1. Mo<sub>3</sub>TeSe<sub>5</sub>, two-dimensional (2D) nanosheet: SCAN (remark: doubtful) IP 5.58 eV